First-principles data

[rev-vdW-DF2] scission of surface-bound Mo(C6H6)2 into surface-bound Mo(C6H6) and C6H6 on Mo(110) predosed with O to 11.4 atoms/nm², cell cross-section 1.75 nm^2 (remark: this method missed its lab check on clean surfaces' barriers; includes a transfer of charge that depends on the cell, and is probably overstated; the layer has a lower arrangement that the search missed; the path may rise further; only an estimate, as no saddle converged): activation energy from the adsorbed reactant = 0.65 eV
[DFT-HSE06] N vacancy with 2 H atoms added near the interface between Al2O3 and GaN(0001), d = 1.5 Å into GaN, interface 1: Ga-polar GaN(0001)/Al2O3 (remark: one site in one model; the defect moves or rebonds away from this site; includes a wider rearrangement of the stack; the passivant doesn't stay bonded at the defect; its depth differs with its charge; not checked against measurements): reaction energy ΔE of passivation by atom exchange with H2 molecules, for a Fermi level in the middle of the GaN band gap (ΔE < 0 if exothermic) = 0.72 eV
[DFT-PBEsol] Co in P63/mmc, no. 194, constant hydrostatic P = 4 GPa, tension ∥ [0001], other σ_ij relaxed, σ and ε referenced to the state under P alone (remark: past the first instability in PBEsol): bond length d of the most stretched Co–Co pair at a tensile strain of 27.5% = 2.863 Å, bond length d of the most stretched Co–Co pair at a tensile strain of 30% = 2.905 Å, bond length d of the most stretched Co–Co pair at a tensile strain of 32.5% = 2.948 Å, bond length d of the most stretched Co–Co pair at a tensile strain of 35% = 2.991 Å
[DFT (LDA)] wurtzite GaN co-doped with Ca (8.33% of cation sites) and Hf (8.33% of cation sites), (0001) film, in-plane biaxial strain -2%, a single quasi-random Ga40Ca4Hf4N48 configuration, best (lowest) unconstrained path found for reversing P in 48 f.u. (remark: not checked against measurements): activation barrier for ferroelectric switching = 109.4 meV per formula unit
[PBE0-D3(BJ)//ωB97X-D3(BJ)] fragmentation of gaseous WF5(NiPr2) into WF5 and NiPr2⁻ upon electron capture (remark: not checked against measurements): 0 K thermochemical limit for the reaction = 2.33 eV
[ωB97M-V/SMD//B3LYP-D4] the aqueous cleavage of the Si-N bond of Si(CH3)(OH)2-NHSiH3 (a cluster model of SiCN) by OH⁻ with N(CH3)4⁺, 3 further explicit waters, etchant at 1 mol/L, its parts already together, associative path (remark: this method missed its lab check): electronic energy of the pre-reaction complex with respect to the separated reactants = -76.2 kJ/mol, relative electronic energy of TS1 (Si–O formation and H transfer, separated reactants set to zero) = -23.8 kJ/mol, adduct-intermediate electronic energy measured from the reactants at infinite separation = -54.9 kJ/mol, E_elec(TS2, Si–N breaking and H transfer) − E_elec(separated reactants) = -14.0 kJ/mol, ΔE_elec of the product complex vs. separated reactants = -103.2 kJ/mol
[HSE06-D3(BJ)//r²SCAN+rVV10] bare bixbyite In2O3(111), ligand transfer O* + MoF6 → O-MoF5* + F*, which hands F to a top In atom (originally bonded to 5 O), 1.78 nm² cell (remark: not checked against measurements): adsorption energy of the reactant in the initial state, negative when bound = -1.84 eV
[r²SCAN ΔSCF] amorphous In-Ga-O with In:Ga = 1:5, Ga atom (with a share of the trapped electrons; neighbours O at 1.89, 1.90 and 1.93 Å; nearest metal Ga at 2.56 Å; 1.77 Å from the defect) at an O vacancy (charge 0; the missing O was bonded to 3 Ga; nearest metals Ga at 1.5 Å, Ga at 1.8 Å, Ga at 2.4 Å, Ga at 2.9 Å and In at 3.6 Å) (remark: not checked against measurements; a learned potential made the glass): Ga 2p binding energy relative to the average for gallium in the defect-free film = -0.66 eV
[ωB97M-V/SMD//B3LYP-D4] oxidation of the Ge–Si bond in the SiGe cluster model Ge(SiH3)(OH)F-SiH3 by HO2⁻ in water, with 3 extra water molecules treated explicitly, 1 mol L⁻¹ etchant, oxidation via a multistep mechanism (remark: this method missed its lab check; no saddle was found, so a constrained structure stands in for it): ΔG_TS1 relative to the sum of the isolated reactants (Si–O bond making, T = 25 °C) = 16.1 kJ/mol, ΔG of TS2 vs. separated reactants (Ge–Si cleavage, 25 °C) = -13.1 kJ/mol
[r²SCAN+rVV10] diffusion of the interstitial O in bulk tetragonal MoSi2 (remark: the same calculation in r2SCAN missed its lab check): migration energy = 0.86 eV
[DFT-r2SCAN] zinc-blende InP in F-43m, no. 216, P monovacancy paired with N substituting for P, q = +3 (remark: such values missed their lab check, which had only other elements; one k-point can split like atoms by about 0.3 eV): In 3d XPS binding energy shift from the pristine host (initial-state approximation, one atom 5.0 Å away from the defect center) = 1.24 eV, mean initial-state P 2p binding energy shift of 4 atoms at 5.4 Å from the defect centre, relative to the pristine crystal = 0.51 eV, P 2p XPS binding energy shift from the pristine host (initial-state approximation, one atom 6.2 Å away from the defect center) = 0.46 eV
[RPBE on r²SCAN geometries] IrO2 in P42/mnm, no. 136, Ca diffusion via vacancies, Ir-site substitutional–vacancy pair, vacancy also on the Ir site (remark: the same calculation in r2SCAN missed its lab check; a structure wasn't relaxed in its final electronic state): activation energy of diffusion at a fixed vacancy concentration = 4.15 eV
[ωB97M-V//ωB97X-D3(BJ)] gas-phase ion-pair formation e⁻ + CrCp(OH) → CrCp⁺ + OH⁻ + e⁻ (remark: not checked against measurements): 0 K thermochemical limit for the reaction = 9.00 eV
[vdW-DF2] dimethylamine on a pristine TiC(100) surface, associative (non-dissociative) adsorption at 0.82 nm⁻²: shortest interfacial N-Ti bond, adsorbate N to substrate Ti = 2.44 Å
[HSE06 on r²SCAN geometries] amorphous In-Zn oxide (In:Zn = 1:5), Zn atom (neighbours O at 1.90, 1.90 and 1.91 Å; nearest metal Zn at 2.74 Å; 2.08 Å from the defect) at an O vacancy (charge +2; the missing O was bonded to 4 Zn; nearest metals Zn at 2.0 Å, Zn at 2.1 Å, Zn at 2.3 Å, Zn at 2.5 Å and Zn at 3.3 Å) (remark: such values missed their lab check; a learned potential made the glass; includes a lasting rearrangement of the glass): ⁶⁷Zn quadrupole coupling constant (C_Q) = 52.8 MHz, η (EFG) = 0.07
[transition-state theory on rev-vdW-DF2//r²SCAN+rVV10] amorphous SiO2 with 4.1 OH per nm², reaction (O)2Si(OEt)2* + H2O → (O)2Si(OH)(OEt)* + EtOH (co-reactant's ligand exchange; following O-H* + Si(OEt)4 → O-Si(OEt)3* + EtOH and then O-H* + O-Si(OEt)3* → (O)2Si(OEt)2* + EtOH; the grafted Si is bonded to two O of the surface), 1.45 nm² cell (remark: r2SCAN+rVV10 missed its lab check on barriers; one patch of a glass that a learned potential made): log10 k for the surface reaction of the adsorbed reactant (k in s⁻¹, 300 °C) = 1.4, log10 k for the surface reaction of the adsorbed reactant (k in s⁻¹, 400 °C) = 2.7
[PBEsol on r²SCAN+rVV10 geometries] freestanding HfO2 membrane with (110) faces and 8 cation layers, derived from the polar oIII polymorph (Pca2_1), clean slab at +3% equibiaxial strain, polar axis along [001] (remark: not checked against measurements; it may have no barrier to the lower form; only metastable): surface energy γ (mean of both faces, relative to the equally strained crystal) = 1.53 J/m2, energy with respect to strain-free monoclinic bulk (P21/c) = 598.5 meV per cation, vacuum-level difference ΔE_vac between the two sides (absolute value) = 0.00 eV
[HISS] interstitial H near the interface of pseudomorphic Al0.5Ga0.5N on GaN(0001), 2.7 Å into the GaN from interface 1, the Ga face, (0001), of GaN against Al0.5Ga0.5N, bonded to 1 N at charge +1, bonded to 3 Ga at charge -1 (remark: one site in one model; its depth differs with its charge; the same calculation in HSE06 missed its lab check): spacing of the (q/q−1) and (q+1/q) charge transition levels, U_eff = ε(q/q−1) − ε(q+1/q), at q = 0 = -1.91 eV
[harmonic transition-state theory on RPBE//rev-vdW-DF2] reaction Co(iPr-amd)2* → Co(CH3CH(CH3)NC(CH3)NC(CH3)CH3)(iPr-amd)* + H* on Co/Si-terminated CoSi(100) precovered with 3.8 I per nm², 1.56 nm² cell, iPr-amd: N,N'-diisopropylacetamidinate (remark: the program warned about an electronic state; the search may have missed a lower arrangement of the layer; any barrier to entering the layer is left out; may be too fast, as any rise to the separated fragments isn't counted; may be bound too weakly, as this method favours another spin): log10 of the reactive sticking coefficient at 300 °C, neglecting site blocking by the layer = -27.0
[DFT-HSE06] In3AlAs4 in P-43m, no. 215, interstitial Li, ordered compound, μ_i set to the pure elements (remark: a lower state may be missing; not checked against measurements): formation energy with the Fermi level at midgap = -0.96 eV, most stable charge state with the Fermi level at midgap = 1 e, energy of formation for net charge +1 with the electron chemical potential at the VBM = -1.48 eV
[HSE06 ΔSCF] HfO2/SiO2 on s-Si0.75Ge0.25(001) (pseudomorphic to Si), Si atom (bonded to 1 O at 1.66 Å and 3 Si at 2.38 to 2.47 Å; 2.0 Å from the defect's centre; 0.4 Å into the Si0.75Ge0.25 from the Si0.75Ge0.25/SiO2 interface at the channel's upper face) at an O vacancy with added F (charge -1; 0.6 Å into the amorphous SiO2 from the Si0.75Ge0.25/SiO2 interface at the channel's upper face) in a stack (remark: atoms' shifts narrowly missed their lab check; one small model of the interface; the alloy is an ordered stand-in; the frozen core made Si's shifts 12% too large in test molecules): Si 2p core-level shift (CLS) from the mean binding energy inside the Si0.75Ge0.25 in the absence of the defect = 0.57 eV
[r²SCAN-D4//ωB97X-D3(BJ)] the gas-phase dissociative ionization e⁻ + Ti(NMe2)3(OSiH3) → Ti(NMe2)2(OSiH3)⁺ + NMe2 + 2 e⁻ (remark: not checked against measurements): 0 K thermochemical limit for the reaction = 9.22 eV
[r²SCAN+rVV10] ZrO2 (polar orthorhombic, No. 29) doped with Sc on 3.12% of cation sites and Cl on 1.56% of anion sites, cell relaxed to zero stress, single Zr31ScO63Cl SQS, all units switched together through Pbcm, oxygen penetrating the cation planes: average volume per cation in the transition-state structure = 33.36 Å3, calculated bandgap energy (at the transition state) = 4.38 eV
[CCSD(T) with measured sublimation enthalpies and rev-vdW-DF2's formation energy of the solid] reaction Ni(tmeda)Cl2(g) + 3 SiH3N(CH3)2(g) → NiSi2(s) + tmeda(g) + 3 CH3NCH2(g) + SiCl2(g) + 6 H2(g), tmeda: tetramethylethylenediamine: enthalpy of reaction at 298 K = 3.94 eV